Simulation summary

1. LiFeHfZrO6 (space group R3): PBEsol cell volume per atom 11 A^3/atom
2. La2NiLiSn4 (space group Amm2): PBEsol cell volume per atom 24 A^3/atom